DFT results

zinc-blende GaAs (space group F-43m), As on Ga's site next to O on As's site, charge -1; r²SCAN (remark: such values missed their lab check, which had only other elements; one k-point can split like atoms by about 0.3 eV); Ga 2p initial-state CLS (binding-energy scale, perfect-crystal reference) of one atom at a distance of 2.2 Å from the defect centre 0.03 eV; initial-state Ga 2p BE shift vs. the perfect crystal (avg. of 2 atoms, 2.6 Å from defect center) -0.29 eV; initial-state Ga 2p BE shift vs. the perfect crystal (avg. of 2 atoms, 4.4 Å from defect center) -0.37 eV; initial-state Ga 2p BE shift vs. the perfect crystal (avg. of 2 atoms, 4.5 Å from defect center) -0.35 eV; Ga 2p initial-state CLS (binding-energy scale, perfect-crystal reference) of one atom at a distance of 5.7 Å from the defect centre -0.43 eV
zinc-blende GaP (space group F-43m, no. 216), vacancy-H pair (V(P)–H(i)), q = 0; r²SCAN (remark: such values missed their lab check, which had only other elements; one k-point can split like atoms by about 0.3 eV); Ga 2p initial-state CLS (binding-energy scale, perfect-crystal reference) of one atom at a distance of 2.0 Å from the defect centre 0.41 eV; Ga 2p initial-state CLS (binding-energy scale, perfect-crystal reference) of one atom at a distance of 2.1 Å from the defect centre 0.66 eV; initial-state Ga 2p BE shift vs. the perfect crystal (avg. of 2 atoms, 2.5 Å from defect center) 0.33 eV; phosphorus 2p initial-state chemical shift in binding energy, referenced to the perfect lattice and averaged over the 2 atoms in the lower-valued of 2 distinct sets lying 3.5 Å from the centre of the defect 0.00 eV; initial-state P 2p core-level binding energy shift relative to the pristine crystal, averaged over 2 atoms at 3.5 Å from the defect center (higher value of 2 inequivalent site types at that distance) 0.08 eV; initial-state P 2p BE shift vs. the perfect crystal (avg. of 2 atoms, 3.6 Å from defect center) 0.08 eV
beta-Ga2O3, Ti-vacancy pair (Ti(Ga)–V(Ga)), Ga site (4 × O, 1.84–1.87 Å), q = -2; r²SCAN (remark: such values missed their lab check, which had only other elements); initial-state Ga 2p BE shift vs. the perfect crystal (avg. of 4 atoms, 2.9 Å from defect center) -0.60 eV; initial-state Ga 2p BE shift vs. the perfect crystal (avg. of 3 atoms, 3.4 Å from defect center) -0.58 eV
wurtzite GaN (space group P63mc), interstitial Mo, charge +4; r²SCAN (remark: such values missed their lab check, which had only other elements); Ga 2p initial-state CLS (binding-energy scale, perfect-crystal reference) of one atom at a distance of 2.4 Å from the defect centre 2.35 eV; gallium 2p initial-state chemical shift in binding energy, referenced to the perfect lattice and averaged over the 2 atoms in the lower-valued of 2 distinct sets lying 2.6 Å from the centre of the defect 2.08 eV; initial-state Ga 2p core-level binding energy shift relative to the pristine crystal, averaged over 2 atoms at 2.6 Å from the defect center (higher value of 2 inequivalent site types at that distance) 2.27 eV; Ga 2p initial-state CLS (binding-energy scale, perfect-crystal reference) of one atom at a distance of 2.9 Å from the defect centre 1.63 eV; initial-state Ga 2p BE shift vs. the perfect crystal (avg. of 2 atoms, 3.6 Å from defect center) 1.38 eV